Simulation summary

non-crystalline InGaZnO₄, O atom (bonded to 1 In, 1 Ga and 1 Zn; 3.76 Å from the defect) at an O vacancy (charge +2; the missing O was bonded to 1 Ga and 3 Zn; nearest metals Zn at 2.1 Å, Zn at 2.1 Å, Ga at 2.1 Å, Zn at 2.3 Å and Ga at 3.1 Å) by HSE06 on r2SCAN geometries (remark: such values missed their lab check; a learned potential made the glass) → quadrupole coupling C_Q of ¹⁷O -4.19 MHz